Q: What does DFT-r2SCAN give for AuLiS2 [P1, no. 1] (remark: doubtful: it includes the strain energy of another functional's geometry)?
A: The energy difference ΔE with respect to the C2/c ordered configuration is 41.47 meV atom⁻¹.

Task: estimate the PW91 result for ordered Mg0.25Cd0.75S0.5Se0.5 [Cm, no. 8] (-3% isotropic strain within the (001) plane).
Answer: direction-averaged hole mass m_h (harmonic mean) 0.296 m_e, strain energy 9.594 meV atom⁻¹ and half-trace of the in-plane stress tensor (compression negative) -1.864 GPa

Task: estimate the MACE-MPA-0 (machine-learned potential) result for Chevrel phase FeMo6Se8.
Answer: cell volume per atom 20.4 Å³/atom

Task: estimate the PET-OMat-S (machine-learned potential) result for Nb5MoN6 [P-6m2, no. 187].
Answer: frequency of the lowest Γ-point optical mode (negative values denote imaginary frequencies) 87.65 cm⁻¹

Q: What does PET-OMAD-S (machine-learned potential) give for Ga4NAs2Sb [Pmm2, no. 25] (remark: without LO-TO splitting)?
A: The maximum zone-center phonon frequency (no LO-TO splitting) is 414 cm⁻¹.

Q: What does DFT-PBEsol give for ordered Hg0.5Mg0.5Se [P3m1, no. 156]?
A: The crystal density is 5.771 g/cc, the mean NN distance is 2.600 angstrom, the cell length a is 4.289 angstrom, the c-axis lattice parameter is 6.913 angstrom and the mean bond length between the Mg site and its 4 nearest neighbours is 2.584 angstrom.

Q: What does DFT-PBE give for a two-dimensional (2D) nanosheet of SnSeTe (remark: doubtful)?
A: The workfunction is 5.04 eV.

Q: What does HSEsol give for ZrGe2SiO8 [Cmm2, no. 35]?
A: The calculated direct gap E_g,dir is 4.323 eV.

Q: What does LAK give for ordered InGa0.5Al0.5S3 [P-6m2, no. 187]?
A: The effective mass of electrons is 0.20 m_e.

Q: What does MACE-MPA-0 (machine-learned potential) give for ordered TiS0.5Se0.75Te0.75 [P3m1, no. 156] (remark: doubtful: it includes the strain energy of another functional's geometry)?
A: The ΔE_f is -1.00 eV/atom.

Task: estimate the DFT-PBEsol result for ordered CdS0.2Te0.8 [R3m, no. 160] (uniaxial [11-20] strain of +1.6%) (remark: doubtful: the gap is so narrow that the bands may be inverted).
Answer: direction-averaged hole mass m_h (harmonic mean) 0.112 m_e

Q: What does DFT-PBEsol give for ordered InP0.625As0.25Sb0.125 [R3m, no. 160]?
A: The cell length a is 4.243 angstrom, the c-axis lattice parameter is 83.46 angstrom, the crystal density is 5.150 g/cc and the mean NN distance is 2.571 angstrom.